{"formula": "orthorhombic Mg2O3V", "sg": "Immm, no. 71", "xc": "r2SCAN+U+rVV10", "average volume per atom [Å³ per atom]": 9.5}
{"formula": "ilmenite-type sodium bismuthate", "xc": "AFQMC on cohesion (against r2SCAN)", "AFQMC correction to the cohesive energy [eV per atom]": -0.02}
{"formula": "orthorhombic MgO3Sn2", "sg": "Pnma, no. 62", "xc": "hybrid DFT (HSE06)", "average volume per atom [Å³ per atom]": 15.8}
{"formula": "Ba2Mg3H10", "sg": "C2/m", "case": "(11-1) surface", "xc": "DFT (r2SCAN)", "specific surface energy [J/m^2]": 0.59}
{"formula": "cubic GdLa3O", "sg": "Pm-3m, no. 221", "case": "(100) surface", "xc": "DFT (r2SCAN)", "specific surface energy [J/m^2]": 0.82}
{"formula": "dolomite-type SrSn(BO3)2", "sg": "R-3", "xc": "hybrid DFT (HSE06)", "calculated E_g [eV]": 5.76}
{"formula": "tetragonal NbSiTi2", "sg": "P42/n, no. 86", "xc": "DFT (r2SCAN)", "bulk modulus B [GPa]": 156}
{"formula": "LiFe6Ge4", "sg": "R-3m", "case": "(02-21) surface", "xc": "DFT (r2SCAN)", "work function φ [eV]": 4.50}
{"formula": "Rh4SiAs3", "sg": "Pm", "xc": "DFT (r2SCAN)", "magnetization M [μB/atom]": 0.00}
{"formula": "orthorhombic Cd2HgS2Se", "sg": "Cmc21, no. 36", "xc": "r2SCAN+rVV10", "calculated density [g/cc]": 5.98, "signed distance to the hull of all other phases (positive above) [meV per atom]": 29, "energy of cohesion [eV per atom]": 2.61}
{"formula": "Hg4SeS3", "sg": "Pmn21", "xc": "r2SCAN+rVV10", "calculated E_g [eV]": 0.00}
{"formula": "monoclinic O8SrV3", "sg": "C2/m, no. 12", "xc": "spin-polarised G₀W₀@HSE06", "height of the lowest empty d state above the conduction band bottom from one-shot GW on top of HSE06 [eV]": 0.00}
{"formula": "hexagonal AsCaRh6Si3", "sg": "P-6m2, no. 187", "xc": "DFT (r2SCAN)", "heat of formation [eV per atom]": -0.86}
{"formula": "SrPd3P2", "sg": "C2/m", "xc": "DFT (r2SCAN)", "calculated density [g/cc]": 7.44, "signed distance to the hull of all other phases (positive above) [meV per atom]": 33, "energy of cohesion [eV per atom]": 4.30, "density of states at the Fermi level [per eV per atom]": 0.44}
{"formula": "Nb3AlC2", "sg": "P63/mmc", "xc": "the RPA on formation and cohesion (on r2SCAN's orbitals)", "cohesive energy in the random-phase approximation [eV per atom]": 7.04, "formation energy E_f at the RPA level [eV per atom]": -0.66}
{"formula": "Ti3C", "sg": "Immm", "xc": "DFT (r2SCAN)", "calculated E_g [eV]": 0.00}
{"formula": "rhombohedral Cu2Mn3S8Ti", "sg": "R-3m, no. 166", "xc": "PBEsol+DMFT at 600 K with a fixed double counting", "share of the density of states projected onto magnetic ions at the poorer gap edge in dynamical mean-field theory (0 if there is no gap or a wide band sets it) [%]": 0.00}
{"formula": "rhombohedral Al3Fe8", "sg": "R-3m, no. 166", "xc": "r2SCAN+DMFT at 600 K with a fixed double counting, paramagnetic", "DMFT gap in the paramagnetic phase [eV]": 0.0, "largest single-axis instantaneous local moment from dynamical mean-field theory [μ_B]": 2.54, "DMFT persistent local moment [μ_B]": 2.19}
{"formula": "V3Te4", "sg": "C2/m", "xc": "r2SCAN+rVV10", "remark": "the magnetic order is undecided", "magnetization M [μB/atom]": 0.00}
{"formula": "Rb6Au2Se", "sg": "Immm", "case": "(015) surface", "xc": "r2SCAN+rVV10", "specific surface energy [J/m^2]": 0.20}
{"formula": "Cu6FeO8", "sg": "Fm-3m", "xc": "r2SCAN+U+rVV10", "remark": "the magnetic order is undecided", "max. atomic moment [μ_B]": 4.07, "saturation magnetic polarisation J_s [T]": 0.25, "Fermi-level spin polarization magnitude [%]": 67, "energetic preference for ferromagnetism over the lowest-lying alternative ordering [meV per magnetic atom]": -38}
{"formula": "orthorhombic FO7Ta3", "sg": "Cmmm, no. 65", "xc": "DFT (r2SCAN)", "magnetization M [μB/atom]": 0.00}
{"formula": "tetragonal WSi2", "sg": "I4/mmm", "xc": "DFT (r2SCAN)", "average energy of the filled W d states [eV]": -3.43}
{"formula": "Y2(SeO3)2(SeO4)", "sg": "C2/c", "xc": "hybrid DFT (HSE06)", "heat of formation [eV per atom]": -1.79}
{"formula": "orthorhombic Ag2S3", "sg": "Fdd2, no. 43", "xc": "hybrid DFT (HSE06)", "magnetization M [μB/atom]": 0.00}
{"formula": "rhombohedral Ge5Mn12", "sg": "R32, no. 155", "case": "(02-21) surface", "xc": "DFT (r2SCAN)", "specific surface energy [J/m^2]": 1.31}
{"formula": "hexahydroborite (Ca[B(OH)4]2·2H2O)", "xc": "r2SCAN+rVV10", "calculated density [g/cc]": 2.00, "signed distance to the hull of all other phases (positive above) [meV per atom]": 3, "energy of cohesion [eV per atom]": 4.47, "experiment": "density 1.88 g/cm³ (hexahydroborite, calculated from X-ray cell)"}
{"formula": "tetragonal BaNi2P2", "sg": "I4/mmm, no. 139", "xc": "DFT (r2SCAN)", "bulk modulus B [GPa]": 81}
{"formula": "monoclinic AgBi2S5Y", "sg": "C2/m, no. 12", "xc": "hybrid DFT (HSE06)", "heat of formation [eV per atom]": -0.81}
{"formula": "monoclinic CoFeSi2", "sg": "P21, no. 4", "xc": "DFT (r2SCAN)", "bulk modulus B [GPa]": 233}
{"formula": "hexagonal Mn4Sb3Sn", "sg": "P-6m2, no. 187", "xc": "DFT (r2SCAN)", "bulk modulus B [GPa]": 55}
{"formula": "AgBSe2", "sg": "I-42d", "xc": "G₀W₀@r2SCAN, before the exciton", "calculated fundamental gap from G0W0 without electron–hole interaction [eV]": 2.74}